MoTi [Pm-3m, #221], neutral V_{Mo}, Mo-rich environment, 32 atoms per supercell / DFT (PBEsol) / formation energy E_f 2.05 eV
AlAs3Ga2In2Sb2 [Cm, #8] / DFT (PBE) / formation energy from the elements -0.24 eV per atom